tetragonal AgPb (space group P4/mmm, no. 123) was studied in PW91 (remark: doubtful: it includes the strain energy of another functional's geometry), where its enthalpy of mixing ΔH_mix with respect to pure Fm-3m lead and Fm-3m silver equals 98.07 meV atom⁻¹.